Calculated properties

Task: estimate the RPBE//rev-vdW-DF2 result for the conversion of surface-bound Al(CH3)2 and WF6 into surface-bound Al(CH3)2F and WF5 on W(110) (remark: this method puts whole depositions too far uphill; an adsorbed state has a lower form, perhaps behind a barrier; a bond is so stretched that an adsorbate may be little more than its pieces).
Answer: reaction energy for separately adsorbed reactants and products -1.84 eV

Task: estimate the ωB97M-V//r²SCAN+rVV10 result for the reaction Ru(tmm)(CO)3 → RuC7H6O3(CH3)* (in which the surface's Si-C bond parts, with what it took from the surface in brackets; Ru(tmm)(CO)3 = tricarbonyl(trimethylenemethane)ruthenium) on a-SiO2 surface terminated by 4.1 Si-CH3 nm⁻² (1.45 nm² of surface per supercell) (remark: not checked against measurements; may include the release of crowding strain; one patch of a glass that a learned potential made; the slab may have a lower form).
Answer: energy of the adsorbed products relative to the separated reactants 0.20 eV

Q: What does optB88-vdW//rev-vdW-DF2 give for CH2CHC(C)O(ads) → CHCHC(C)O(ads) + H(ads) on the Mo(321) surface (remark: not checked against measurements)?
A: The reaction energy for separately adsorbed reactants and products is -0.47 eV.

Q: What does r²SCAN+rVV10//rev-vdW-DF2 give for CH3CH2CH2CH(ads) → CH3CH2CH2C(ads) + H(ads) on the Rh(211) surface (remark: not checked against measurements; the slab's lower magnetic state isn't used)?
A: The reaction energy for separately adsorbed reactants and products is -0.75 eV.

Task: estimate the r²SCAN+rVV10 result for the reaction [C4H10N]* + Hf(NMe2)4 → NMe2* + [C4H10N]Hf(NMe2)3 (Hf(NMe2)4 = tetrakis(dimethylamido)hafnium) at a full inhibitor layer of butylamine (bound by BuNH2 + OH* → C4H10N* + H2O; 4.2 per nm²), less one molecule per cell, on a-HfO2 slab with 6.7 surface OH per nm² (1.19 nm² of surface per supercell) (remark: not checked against measurements; one patch of a glass that a learned potential made).
Answer: reaction energy from the separated reactants to the separated products 0.40 eV

Q: What does RPBE//rev-vdW-DF2 give for the decomposition of SiHOH* to OH* + SiH* on the Si-terminated (10-11) facet of hexagonal-phase MoSi2 (remark: not checked against measurements)?
A: The reaction energy for separately adsorbed reactants and products is -0.21 eV.

Q: What does rev-vdW-DF2 give for the reaction Ta(CH3CH(CH2)CH3)I4* + H* → TaI4* + CH3CH(CH3)CH3* on Al-terminated Al3Ta(110) (remark: this method puts whole depositions too far uphill)?
A: The reaction energy for separately adsorbed reactants and products is -1.70 eV.

Q: What does rev-vdW-DF2 give for the reaction of adsorbed HCl with adsorbed O to give adsorbed OH and adsorbed Cl on the (100) surface of CoSi terminated by both Co and Si (remark: not checked against measurements)?
A: The reaction energy for separately adsorbed reactants and products is -1.12 eV.